Computed values

Task: estimate the r2SCAN meta-GGA result for LiGaSi (space group F-43m).
Answer: frequency of the highest polar LO mode 349 cm⁻¹

Q: What does r2SCAN meta-GGA give for zircon-type LaVO4?
A: The frequency of the highest polar LO mode is 942 cm⁻¹.

Task: estimate the r²SCAN and r²SCAN+rVV10 result for CH5B9Br5Cs (space group P4/nmm).
Answer: frequency of the highest polar LO mode 3254 cm⁻¹

Q: What does r²SCAN+U and HSE06 give for Ba2Mn(OH)6 (space group P21/c)?
A: The frequency of the highest polar LO mode is 3724 cm⁻¹.

Q: What does r²SCAN and r²SCAN+rVV10 give for hexagonal Rb3Sb (space group P6_3/mmc)?
A: The frequency of the highest polar LO mode is 109 cm⁻¹.

Task: estimate the r²SCAN and r²SCAN+rVV10 result for Ba3Te2S (space group Immm).
Answer: frequency of the highest polar LO mode 209 cm⁻¹

Q: What does r2SCAN meta-GGA give for Sr3Al3N5 (space group P-1)?
A: The frequency of the highest polar LO mode is 818 cm⁻¹.

Task: estimate the r2SCAN meta-GGA result for trirutile MgSb2O6.
Answer: frequency of the highest polar LO mode 797 cm⁻¹

Q: What does r2SCAN meta-GGA give for Ba(NH3)(BH4)2 (space group Pnma)?
A: The frequency of the highest polar LO mode is 3574 cm⁻¹.

Q: What does r2SCAN meta-GGA give for NdB3O6 (space group C2/c)?
A: The frequency of the highest polar LO mode is 1570 cm⁻¹.

Task: estimate the r2SCAN meta-GGA result for half-Heusler HfNiSn (space group F-43m).
Answer: frequency of the highest polar LO mode 254 cm⁻¹

Q: What does r2SCAN meta-GGA give for HoMoO4Br (space group P-1)?
A: The frequency of the highest polar LO mode is 981 cm⁻¹.

Task: estimate the r2SCAN meta-GGA result for YBiV2O8 (space group I-4m2).
Answer: frequency of the highest polar LO mode 947 cm⁻¹

Task: estimate the r²SCAN and r²SCAN+rVV10 result for C4H2N5O6Rb (space group Pc).
Answer: frequency of the highest polar LO mode 3254 cm⁻¹

Q: What does r2SCAN meta-GGA give for Sr2TeF2 (space group I4/mmm)?
A: The frequency of the highest polar LO mode is 363 cm⁻¹.

Q: What does r2SCAN meta-GGA give for ZrW2O8 (space group Pmn2_1)?
A: The frequency of the highest polar LO mode is 1037 cm⁻¹.